Calculated properties

Within LAK with a full core hole on r2SCAN geometries, an O atom (neighbours Ga at 1.81 Å (which has 4 O), Zn at 1.91 Å (4 O), Zn at 1.94 Å (4 O)) in amorphous GaZnO_x (Ga/Zn = 2/1) (no defects, quench #1, broadening = 1 eV, energy calibrated to expt. ZnO peak) (remark: such values missed their lab check; a learned potential made the glass) is found to have a X-ray absorption onset E_onset at the O K edge (0.25 Mb criterion) of 532.30 eV, a centre of gravity of the oxygen K-edge X-ray absorption spectrum over 528–548 eV of 538.61 eV, a photon energy of the 1st of 3 absorption maxima at the oxygen K edge of 534.7 eV, an O K-edge NEXAFS peak energy (2nd peak out of 3) of 536.8 eV and a position of the 3rd of 3 oxygen K-edge X-ray absorption peaks of 545.9 eV.